Calculated properties

- Ba3Sr5Si16 [Pm]: r2SCAN meta-GGA mean distance from Ba to its 9 nearest neighbours 3.416 Å, mean distance from Sr to its 9 nearest neighbours 3.397 Å